Computed values

compound  symmetry  functional  computed widest gap near the Fermi level [eV]  computed gap between filled and empty levels [eV]
Cs4In2S5  No. 2  DFT-HSE06  3.338  3.338